Simulation summary

Within a collision-limit estimate on PBE0-D3(BJ), the gas-phase reaction SeCl(OH) → SeCl + OH (remark: not checked against measurements) is found to have a common logarithm of an upper bound on the high-pressure-limit rate constant in s⁻¹ at 200 °C of -12.4, a common logarithm of an upper bound on the high-pressure-limit rate constant in s⁻¹ at 300 °C of -7.3 and a common logarithm of an upper bound on the high-pressure-limit rate constant in s⁻¹ at 400 °C of -3.8.
the gas-phase reaction InMeCl2 → InCl2 + Me was studied in a collision-limit estimate on r2SCAN-D4//PBE0-D3(BJ) (remark: not checked against measurements), where its common logarithm of an upper bound on the high-pressure-limit rate constant in s⁻¹ at 200 °C equals -8.0, its common logarithm of an upper bound on the high-pressure-limit rate constant in s⁻¹ at 300 °C equals -3.5 and its common logarithm of an upper bound on the high-pressure-limit rate constant in s⁻¹ at 400 °C equals -0.2.
Within a collision-limit estimate on ωB97M(2)//PBE0-D3(BJ), the gas-phase reaction HfCp(NMe2)3 → Hf(NMe2)3 + Cp (remark: not checked against measurements) is found to have a common logarithm of an upper bound on the high-pressure-limit rate constant in s⁻¹ at 200 °C of -27.9, a common logarithm of an upper bound on the high-pressure-limit rate constant in s⁻¹ at 300 °C of -19.5 and a common logarithm of an upper bound on the high-pressure-limit rate constant in s⁻¹ at 400 °C of -13.6.
the gas-phase reaction [GaCl2(OMe)]2 → 2 GaCl2(OMe) was studied in a collision-limit estimate on ωB97M-V//PBE0-D3(BJ) (remark: not checked against measurements), where its common logarithm of an upper bound on the high-pressure-limit rate constant in s⁻¹ at 200 °C equals -4.3, its common logarithm of an upper bound on the high-pressure-limit rate constant in s⁻¹ at 300 °C equals 0.0 and its common logarithm of an upper bound on the high-pressure-limit rate constant in s⁻¹ at 400 °C equals 3.0.
Within a collision-limit estimate on ωB97M-V//PBE0-D3(BJ), the gas-phase reaction Rh(C5Me5)(cod) → Rh(C5Me5) + cod (cod: 1,5-cyclooctadiene) (remark: not checked against measurements) is found to have a common logarithm of an upper bound on the high-pressure-limit rate constant in s⁻¹ at 200 °C of -18.2, a common logarithm of an upper bound on the high-pressure-limit rate constant in s⁻¹ at 300 °C of -11.3 and a common logarithm of an upper bound on the high-pressure-limit rate constant in s⁻¹ at 400 °C of -6.5.
Within a collision-limit estimate on r2SCAN-D4//PBE0-D3(BJ), the gas-phase reaction Fe(CO)4(NCMe) → Fe(CO)4 + MeCN (NCMe: acetonitrile) (remark: not checked against measurements; a ground state's spin is unsure) is found to have a common logarithm of an upper bound on the high-pressure-limit rate constant in s⁻¹ at 200 °C of 6.8, a common logarithm of an upper bound on the high-pressure-limit rate constant in s⁻¹ at 300 °C of 8.9 and a common logarithm of an upper bound on the high-pressure-limit rate constant in s⁻¹ at 400 °C of 10.4.
Within a collision-limit estimate on PBE0-D3(BJ), the gas-phase reaction [Lu(NH2)3]2 → 2 Lu(NH2)3 (remark: not checked against measurements) is found to have a common logarithm of an upper bound on the high-pressure-limit rate constant in s⁻¹ at 200 °C of -9.7, a common logarithm of an upper bound on the high-pressure-limit rate constant in s⁻¹ at 300 °C of -4.5 and a common logarithm of an upper bound on the high-pressure-limit rate constant in s⁻¹ at 400 °C of -0.8.
Within a collision-limit estimate on PBE0-D3(BJ), the gas-phase reaction ZrCl2(OiPr)2 → ZrCl(OiPr)2 + Cl (remark: not checked against measurements) is found to have a common logarithm of an upper bound on the high-pressure-limit rate constant in s⁻¹ at 200 °C of -37.4, a common logarithm of an upper bound on the high-pressure-limit rate constant in s⁻¹ at 300 °C of -27.9 and a common logarithm of an upper bound on the high-pressure-limit rate constant in s⁻¹ at 400 °C of -21.2.
Within a collision-limit estimate on PBE0-D3(BJ), the gas-phase reaction Mo(cod)(CO)4 → Mo(cod)(CO)3 + CO (cod: 1,5-cyclooctadiene) (remark: not checked against measurements) is found to have a common logarithm of an upper bound on the high-pressure-limit rate constant in s⁻¹ at 200 °C of 0.8, a common logarithm of an upper bound on the high-pressure-limit rate constant in s⁻¹ at 300 °C of 3.9 and a common logarithm of an upper bound on the high-pressure-limit rate constant in s⁻¹ at 400 °C of 6.0.
the gas-phase reaction In(CH2tBu)Cl2 → InCl2 + CH2tBu was studied in a collision-limit estimate on PBE0-D3(BJ) (remark: not checked against measurements), where its common logarithm of an upper bound on the high-pressure-limit rate constant in s⁻¹ at 200 °C equals -7.2, its common logarithm of an upper bound on the high-pressure-limit rate constant in s⁻¹ at 300 °C equals -2.4 and its common logarithm of an upper bound on the high-pressure-limit rate constant in s⁻¹ at 400 °C equals 1.0.
the gas-phase reaction SnF(OH)3 → Sn(OH)3 + F was studied in a collision-limit estimate on ωB97M-V//PBE0-D3(BJ) (remark: not checked against measurements), where its common logarithm of an upper bound on the high-pressure-limit rate constant in s⁻¹ at 200 °C equals -34.9, its common logarithm of an upper bound on the high-pressure-limit rate constant in s⁻¹ at 300 °C equals -25.9 and its common logarithm of an upper bound on the high-pressure-limit rate constant in s⁻¹ at 400 °C equals -19.6.
the gas-phase reaction Ba(MeCp)2 → Ba(MeCp) + MeCp was studied in a collision-limit estimate on PBE0-D3(BJ) (remark: not checked against measurements), where its common logarithm of an upper bound on the high-pressure-limit rate constant in s⁻¹ at 200 °C equals -18.9, its common logarithm of an upper bound on the high-pressure-limit rate constant in s⁻¹ at 300 °C equals -12.1 and its common logarithm of an upper bound on the high-pressure-limit rate constant in s⁻¹ at 400 °C equals -7.4.
the gas-phase reaction [La(OSiMe3)3]2 → 2 La(OSiMe3)3 was studied in a collision-limit estimate on PBE0-D3(BJ) (remark: not checked against measurements), where its common logarithm of an upper bound on the high-pressure-limit rate constant in s⁻¹ at 200 °C equals -6.0, its common logarithm of an upper bound on the high-pressure-limit rate constant in s⁻¹ at 300 °C equals -1.2 and its common logarithm of an upper bound on the high-pressure-limit rate constant in s⁻¹ at 400 °C equals 2.2.
the gas-phase reaction Pt(CO)3(py) → Pt(CO)2(py) + CO (py: pyridine) was studied in a collision-limit estimate on CCSD(T)//PBE0-D3(BJ) (remark: not checked against measurements), where its common logarithm of an upper bound on the high-pressure-limit rate constant in s⁻¹ at 200 °C equals 12.1.
Within a collision-limit estimate on r2SCAN-D4//PBE0-D3(BJ), the gas-phase reaction In(OH)3 → In(OH)2 + OH (remark: not checked against measurements) is found to have a common logarithm of an upper bound on the high-pressure-limit rate constant in s⁻¹ at 200 °C of -17.9, a common logarithm of an upper bound on the high-pressure-limit rate constant in s⁻¹ at 300 °C of -11.7 and a common logarithm of an upper bound on the high-pressure-limit rate constant in s⁻¹ at 400 °C of -7.3.
Within a collision-limit estimate on ωB97M(2)//PBE0-D3(BJ), the gas-phase reaction HfCl3(OSiMe3) → HfCl3 + OSiMe3 (remark: not checked against measurements) is found to have a common logarithm of an upper bound on the high-pressure-limit rate constant in s⁻¹ at 200 °C of -46.5, a common logarithm of an upper bound on the high-pressure-limit rate constant in s⁻¹ at 300 °C of -35.0 and a common logarithm of an upper bound on the high-pressure-limit rate constant in s⁻¹ at 400 °C of -26.9.
Within a collision-limit estimate on PBE0-D3(BJ), the gas-phase reaction TiCl3(StBu) → TiCl3 + StBu (remark: not checked against measurements) is found to have a common logarithm of an upper bound on the high-pressure-limit rate constant in s⁻¹ at 200 °C of -9.6, a common logarithm of an upper bound on the high-pressure-limit rate constant in s⁻¹ at 300 °C of -4.6 and a common logarithm of an upper bound on the high-pressure-limit rate constant in s⁻¹ at 400 °C of -1.0.
the gas-phase reaction TiBr3 → TiBr2 + Br was studied in a collision-limit estimate on ωB97M-V//PBE0-D3(BJ) (remark: not checked against measurements; unsure, as CCSD(T) disagrees), where its common logarithm of an upper bound on the high-pressure-limit rate constant in s⁻¹ at 200 °C equals -21.1, its common logarithm of an upper bound on the high-pressure-limit rate constant in s⁻¹ at 300 °C equals -14.5 and its common logarithm of an upper bound on the high-pressure-limit rate constant in s⁻¹ at 400 °C equals -9.9.
Within a collision-limit estimate on CCSD(T)//PBE0-D3(BJ), the gas-phase reaction SnMe3(NH2) → SnMe2(NH2) + Me (remark: not checked against measurements) is found to have a common logarithm of an upper bound on the high-pressure-limit rate constant in s⁻¹ at 200 °C of -13.3, a common logarithm of an upper bound on the high-pressure-limit rate constant in s⁻¹ at 300 °C of -7.8 and a common logarithm of an upper bound on the high-pressure-limit rate constant in s⁻¹ at 400 °C of -4.0.
Within a collision-limit estimate on ωB97M-V//PBE0-D3(BJ), the gas-phase reaction SnMe3(NHiPr) → SnMe3 + NHiPr (remark: not checked against measurements) is found to have a common logarithm of an upper bound on the high-pressure-limit rate constant in s⁻¹ at 200 °C of -13.2, a common logarithm of an upper bound on the high-pressure-limit rate constant in s⁻¹ at 300 °C of -7.4 and a common logarithm of an upper bound on the high-pressure-limit rate constant in s⁻¹ at 400 °C of -3.3.
the gas-phase reaction TaCl4 → TaCl3 + Cl was studied in a collision-limit estimate on PBE0-D3(BJ) (remark: not checked against measurements; a ground state's spin is unsure), where its common logarithm of an upper bound on the high-pressure-limit rate constant in s⁻¹ at 200 °C equals -31.1, its common logarithm of an upper bound on the high-pressure-limit rate constant in s⁻¹ at 300 °C equals -22.9 and its common logarithm of an upper bound on the high-pressure-limit rate constant in s⁻¹ at 400 °C equals -17.1.
the gas-phase reaction YBr → Y + Br was studied in a collision-limit estimate on r2SCAN-D4//PBE0-D3(BJ) (remark: not checked against measurements), where its common logarithm of an upper bound on the high-pressure-limit rate constant in s⁻¹ at 200 °C equals -33.9, its common logarithm of an upper bound on the high-pressure-limit rate constant in s⁻¹ at 300 °C equals -25.4 and its common logarithm of an upper bound on the high-pressure-limit rate constant in s⁻¹ at 400 °C equals -19.4.
Within a collision-limit estimate on PBE0-D3(BJ), the gas-phase reaction BiH2(NEt2) → BiH2 + NEt2 (remark: not checked against measurements) is found to have a common logarithm of an upper bound on the high-pressure-limit rate constant in s⁻¹ at 200 °C of 2.2, a common logarithm of an upper bound on the high-pressure-limit rate constant in s⁻¹ at 300 °C of 5.0 and a common logarithm of an upper bound on the high-pressure-limit rate constant in s⁻¹ at 400 °C of 7.0.
the gas-phase reaction Mg(SiH3)Cl → MgCl + SiH3 was studied in a collision-limit estimate on CCSD(T)//PBE0-D3(BJ) (remark: not checked against measurements), where its common logarithm of an upper bound on the high-pressure-limit rate constant in s⁻¹ at 200 °C equals -9.9, its common logarithm of an upper bound on the high-pressure-limit rate constant in s⁻¹ at 300 °C equals -5.2 and its common logarithm of an upper bound on the high-pressure-limit rate constant in s⁻¹ at 400 °C equals -1.9.
Within a collision-limit estimate on ωB97M(2)//PBE0-D3(BJ), the gas-phase reaction Hf(OH)2 → Hf(OH) + OH (remark: not checked against measurements; spin-orbit coupling is treated only roughly) is found to have a common logarithm of an upper bound on the high-pressure-limit rate constant in s⁻¹ at 200 °C of -44.6, a common logarithm of an upper bound on the high-pressure-limit rate constant in s⁻¹ at 300 °C of -33.8 and a common logarithm of an upper bound on the high-pressure-limit rate constant in s⁻¹ at 400 °C of -26.2.
the gas-phase reaction ZrCl3(OtBu) → ZrCl3 + OtBu was studied in a collision-limit estimate on PBE0-D3(BJ) (remark: not checked against measurements), where its common logarithm of an upper bound on the high-pressure-limit rate constant in s⁻¹ at 200 °C equals -34.6, its common logarithm of an upper bound on the high-pressure-limit rate constant in s⁻¹ at 300 °C equals -25.2 and its common logarithm of an upper bound on the high-pressure-limit rate constant in s⁻¹ at 400 °C equals -18.6.
the gas-phase reaction W(CO)5(NCMe) → W(CO)5 + MeCN (NCMe: acetonitrile) was studied in a collision-limit estimate on CCSD(T)//PBE0-D3(BJ) (remark: not checked against measurements), where its common logarithm of an upper bound on the high-pressure-limit rate constant in s⁻¹ at 200 °C equals 2.3, its common logarithm of an upper bound on the high-pressure-limit rate constant in s⁻¹ at 300 °C equals 5.1 and its common logarithm of an upper bound on the high-pressure-limit rate constant in s⁻¹ at 400 °C equals 7.1.
Within a collision-limit estimate on r2SCAN-D4//PBE0-D3(BJ), the gas-phase reaction Zr(OEt)4 → Zr(OEt)3 + OEt (remark: not checked against measurements) is found to have a common logarithm of an upper bound on the high-pressure-limit rate constant in s⁻¹ at 200 °C of -27.7, a common logarithm of an upper bound on the high-pressure-limit rate constant in s⁻¹ at 300 °C of -19.0 and a common logarithm of an upper bound on the high-pressure-limit rate constant in s⁻¹ at 400 °C of -13.0.
Within a collision-limit estimate on r2SCAN-D4//PBE0-D3(BJ), the gas-phase reaction LaCl2(OMe) → LaCl2 + OMe (remark: not checked against measurements) is found to have a common logarithm of an upper bound on the high-pressure-limit rate constant in s⁻¹ at 200 °C of -33.9, a common logarithm of an upper bound on the high-pressure-limit rate constant in s⁻¹ at 300 °C of -24.9 and a common logarithm of an upper bound on the high-pressure-limit rate constant in s⁻¹ at 400 °C of -18.5.
the gas-phase reaction ZrF3Cl → ZrF3 + Cl was studied in a collision-limit estimate on ωB97M(2)//PBE0-D3(BJ) (remark: not checked against measurements), where its common logarithm of an upper bound on the high-pressure-limit rate constant in s⁻¹ at 200 °C equals -37.6, its common logarithm of an upper bound on the high-pressure-limit rate constant in s⁻¹ at 300 °C equals -28.2 and its common logarithm of an upper bound on the high-pressure-limit rate constant in s⁻¹ at 400 °C equals -21.6.
the gas-phase reaction Zr(NMe2)3(hfac) → Zr(NMe2)3 + hfac (hfac: hexafluoroacetylacetonato) was studied in a collision-limit estimate on ωB97M-V//PBE0-D3(BJ) (remark: not checked against measurements), where its common logarithm of an upper bound on the high-pressure-limit rate constant in s⁻¹ at 200 °C equals -38.2, its common logarithm of an upper bound on the high-pressure-limit rate constant in s⁻¹ at 300 °C equals -27.8 and its common logarithm of an upper bound on the high-pressure-limit rate constant in s⁻¹ at 400 °C equals -20.5.
the gas-phase reaction TaF4(NHtBu) → TaF4 + NHtBu was studied in a collision-limit estimate on ωB97M(2)//PBE0-D3(BJ) (remark: not checked against measurements), where its common logarithm of an upper bound on the high-pressure-limit rate constant in s⁻¹ at 200 °C equals -23.6, its common logarithm of an upper bound on the high-pressure-limit rate constant in s⁻¹ at 300 °C equals -15.9 and its common logarithm of an upper bound on the high-pressure-limit rate constant in s⁻¹ at 400 °C equals -10.6.